{"compound": "AlH2(N(CH3)2)(a) → AlH(N(CH3)2)(a) + H(a) on molybdenum(110)", "method": "RPBE//rev-vdW-DF2", "reaction barrier measured from the adsorbed reactant [eV]": 0.02, "transition-state energy relative to the gas-phase reactant [eV]": -1.96}